Calculations on Li3VO4 in I-42m with r²SCAN yield a formation energy of -2.59 eV per atom.
With PBEsol, we obtain for NiMoO3 in R-3 a formation energy of -1.43 eV per atom.